DFT results

compound, symmetry, system, method, result
Rb2AgCl7(010) surface, C2/m, 13.7 Å thin film, DFT (r2SCAN), E_surf 0.14 J/m²
Li2B2Se3S, C2, -, DFT-PBEsol, computed VBM–CBM gap 1.88 eV
HfNiGe(100) surface, Pnma, 6.4 Å thin film, hybrid DFT (HSE06), WF 4.50 eV
Ca3Pd2(101) surface, P4/mbm, 14.5 Å thin film, hybrid DFT (HSE06), WF 2.92 eV